Simulation summary

crystal & space group & theory & result & lab value \\
\hline
CsTl2I2Cl & I4/mmm & r2SCAN+rVV10 & ρ 5.52 g/cc; energy above the convex hull of competing phases 43 meV atom⁻¹; energy of cohesion 2.84 eV/atom & - \\
InAuP$_{2}$S$_{6}$ & P-31c & r2SCAN+rVV10 & ρ 4.40 g/cc; energy of cohesion 3.53 eV/atom & - \\
Mn2FeMoO6 & R3 & r2SCAN+U & ρ 5.36 g/cc; energy above the convex hull of competing phases 48 meV atom⁻¹ & - \\
AlLi$_{3}$F$_{6}$ & R3 & r2SCAN & ρ 2.93 g/cc; energy above the convex hull of competing phases -22 meV atom⁻¹; energy of cohesion 4.83 eV/atom & - \\
AuLa & Pnma & r2SCAN & ρ 10.10 g/cc; energy above the convex hull of competing phases -75 meV atom⁻¹; energy of cohesion 4.57 eV/atom; electronic density of states at the Fermi level N(E$_{F}$) 0.72 per eV per atom & - \\
BeLuSi & P6$_{3}$/mmc & PBE & ρ 7.19 g/cc; energy above the convex hull of competing phases -66 meV atom⁻¹; energy of cohesion 4.77 eV/atom; electronic density of states at the Fermi level N(E$_{F}$) 0.39 per eV per atom & - \\
Re$_{4}$Hf$_{9}$As & P6$_{3}$/mmc & r2SCAN & ρ 14.61 g/cc; energy above the convex hull of competing phases -36 meV atom⁻¹; energy of cohesion 6.91 eV/atom; electronic density of states at the Fermi level N(E$_{F}$) 0.64 per eV per atom & - \\
RhP2 & Pnnm & r2SCAN & ρ 5.98 g/cc; energy above the convex hull of competing phases 62 meV atom⁻¹; energy of cohesion 4.75 eV/atom; electronic density of states at the Fermi level N(E$_{F}$) 0.29 per eV per atom & RhP2 (arsenopyrite, P21/c): density = 6.053 g/cm³ (298 K) \\
alpha-V2O5 & Pmmn & r2SCAN & ρ 3.39 g/cc; energy above the convex hull of competing phases -53 meV atom⁻¹; energy of cohesion 5.83 eV/atom & density = 3.357 g/cm³, cohesive energy = 3802 kJ/mol (orthorhombic, atomization energy at 0 K) \\
GaCoTi$_{2}$ & F-43m & r2SCAN & ρ 6.59 g/cc; energy above the convex hull of competing phases 206 meV atom⁻¹; energy of cohesion 4.51 eV/atom; electronic density of states at the Fermi level N(E$_{F}$) 0.58 per eV per atom & - \\
BiPtTe5Br3 & Cc & r2SCAN+D4 & ρ 6.65 g/cc; energy above the convex hull of competing phases 109 meV atom⁻¹ & - \\
Sr$_{4}$SiI$_{4}$ & C2/m & r2SCAN & ρ 3.88 g/cc; energy above the convex hull of competing phases 37 meV atom⁻¹; energy of cohesion 3.36 eV/atom & - \\
RhBaF$_{6}$ & R-3m & r2SCAN & ρ 5.07 g/cc; energy above the convex hull of competing phases 5 meV atom⁻¹; energy of cohesion 4.35 eV/atom & - \\
RuFe$_{4}$LiO$_{8}$ & C2/m & r2SCAN+U & ρ 5.21 g/cc & - \\
InBi$_{3}$O$_{6}$ & R3 & r2SCAN+U & ρ 9.02 g/cc & - \\
CoFe$_{3}$As$_{2}$ & P-4m2 & r2SCAN & ρ 7.54 g/cc; energy above the convex hull of competing phases 108 meV atom⁻¹; energy of cohesion 4.13 eV/atom; electronic density of states at the Fermi level N(E$_{F}$) 0.34 per eV per atom & - \\
Ta$_{3}$GeC & Pnma & r2SCAN & ρ 13.81 g/cc; energy above the convex hull of competing phases 197 meV atom⁻¹; energy of cohesion 7.44 eV/atom; electronic density of states at the Fermi level N(E$_{F}$) 0.46 per eV per atom & - \\
tetragonal YLiO$_{2}$ & - & r2SCAN & ρ 4.16 g/cc; energy above the convex hull of competing phases 32 meV atom⁻¹; energy of cohesion 5.99 eV/atom & YLiO2 (phase not stated): density = 4.12 g/cm³ \\
CuGd$_{11}$SiS$_{15}$ & P1 & r2SCAN & ρ 6.34 g/cc; energy above the convex hull of competing phases 94 meV atom⁻¹; energy of cohesion 5.57 eV/atom & - \\
CsCl-type UAs & - & PBE & ρ 12.00 g/cc; energy above the convex hull of competing phases 144 meV atom⁻¹; energy of cohesion 5.21 eV/atom; electronic density of states at the Fermi level N(E$_{F}$) 1.22 per eV per atom & UAs (Fm-3m): cohesive energy = 1046 kJ/mol, or 5.421 eV per atom (heats of formation); UAs (NaCl type, Fm-3m): density = 10.81 g/cm³ \\
Os$_{2}$AlO$_{6}$ & P2$_{1}$/m & r2SCAN & ρ 9.41 g/cc; energy above the convex hull of competing phases 238 meV atom⁻¹; energy of cohesion 5.55 eV/atom; electronic density of states at the Fermi level N(E$_{F}$) 0.28 per eV per atom & - \\
InFe$_{4}$BaO$_{7}$ & Imm2 & r2SCAN+U & ρ 5.55 g/cc; energy above the convex hull of competing phases 49 meV atom⁻¹ & - \\
Cs6Te2BrCl & P4mm & r2SCAN+rVV10 & ρ 3.92 g/cc; energy above the convex hull of competing phases 34 meV atom⁻¹; energy of cohesion 2.85 eV/atom & - \\
VCdO$_{3}$ & Pnma & PBE & ρ 5.02 g/cc; energy above the convex hull of competing phases 51 meV atom⁻¹; energy of cohesion 4.97 eV/atom & - \\
Y4Pd3Sb8 & P-42m & PBE & ρ 7.34 g/cc; energy above the convex hull of competing phases 36 meV atom⁻¹; energy of cohesion 4.09 eV/atom; electronic density of states at the Fermi level N(E$_{F}$) 0.44 per eV per atom & - \\
ZnCu$_{2}$SrO$_{4}$ & P4/mmm & r2SCAN & ρ 5.31 g/cc; energy of cohesion 4.26 eV/atom; electronic density of states at the Fermi level N(E$_{F}$) 0.038 per eV per atom & - \\
NdLiSe$_{2}$ & R-3m & r2SCAN+rVV10 & ρ 5.22 g/cc; energy above the convex hull of competing phases 6 meV atom⁻¹ & - \\
Mn$_{2}$SrO$_{4}$ & P2$_{1}$/m & r2SCAN+U & ρ 4.66 g/cc; energy above the convex hull of competing phases 9 meV atom⁻¹ & - \\
Sr$_{2}$SeI$_{2}$ & P-3m1 & vdW-DF3-opt2 & ρ 4.43 g/cc; energy above the convex hull of competing phases 22 meV atom⁻¹ & - \\
PtTa$_{3}$CeB$_{4}$ & Imm2 & PBE & ρ 12.92 g/cc; energy above the convex hull of competing phases 117 meV atom⁻¹; energy of cohesion 7.32 eV/atom; electronic density of states at the Fermi level N(E$_{F}$) 0.41 per eV per atom & - \\
WNiO$_{4}$ & P2/c & PBE & ρ 7.82 g/cc; energy above the convex hull of competing phases 52 meV atom⁻¹; energy of cohesion 5.95 eV/atom & - \\
ZnAl2S4 & Fd-3m & PBEsol & ρ 3.32 g/cc & density = 3.28 g/cm³ (spinel, X-ray density) \\